Computed values

Task: estimate the PET-MAD-S 1.6 (machine-learned potential) result for LiTiZnGa in Pmmm.
Answer: Hill shear modulus 42.99 GPa, E_VRH 109.6 GPa, ν_H 0.275, polycrystalline P-wave velocity 5.148 km/s, speed of sound (shear waves, polycrystal) 2.870 km/s and Θ_D (elastic) 384.9 K